When cadmium cyanamide (CdCN₂) [R-3m] (under biaxial strain of -2.4% in the (0001) plane) is calculated with DFT (PBEsol) (remark: doubtful), the hole mass (harmonic mean over directions) is 0.800 m_e.
When CsYMnCl₆ [P-31c] is calculated with DFT (r2SCAN) (remark: doubtful), the hole mass (harmonic mean over directions) is 4.770 m_e.
We ran DFT (r2SCAN) on Ba₆Sr₅CaMg₄ [C2/m] (under biaxial strain of +1% in the (010) plane) (remark: doubtful) and found that its energy relative to the unstrained cell is 0.776 meV/atom.
When MnCo₂Pt₅Ni₂ [P2/m] is calculated with DFT (r2SCAN), the net moment is 1.2 μB per atom.
We ran DD-r2SCANH on HgBe₄SSe₄ [R3m] and found that its calculated smallest direct gap is 1.801 eV.
We ran DFT (PBEsol) on pre-perovskite lead titanate and found that its calculated smallest direct gap is 2.175 eV.
We ran MACE-MPA-0 (machine-learned potential) on TaWCo₃Al₃ [Pmm2] and found that its energy of formation is -0.2 eV per atom.
We ran DFT (PBEsol) on Pb₂ScBiSn₂O₉ [Cmmm] and found that its volume is 13 Å³ per atom.
We ran PET-MAD-S 1.6+D3(BJ) (machine-learned potential) on Ga₇AlTe₂Se₆ [P3m1] (uniaxial strain ∥ [1-100]: +2%) and found that its volume is 26 Å³ per atom.
We ran DFT (r2SCAN) on SrPdBr₆ [R-3] (uniaxial strain ∥ [1-100]: +2%) and found that its volume is 31 Å³ per atom.
When Fe₅Co₂Ni₅ [C2/m] is calculated with DFT (PBEsol), the density of states within about 0.4 eV of the Fermi level is 0.980 states/eV per atom, the spin polarisation near the Fermi level is -43.55 % and the largest spin moment on one atom is 2.664 μB.
We ran MS1 on A15 Mo₃Pt [Pm-3n] (under biaxial strain of +2% in the (001) plane, other dimensions fixed) and found that its density of states within about 0.2 eV of the Fermi level is 1.077 states/eV per atom, its energy relative to the unstrained cell is 24.30 meV/atom and its mean in-plane stress, positive in tension is 12.38 GPa.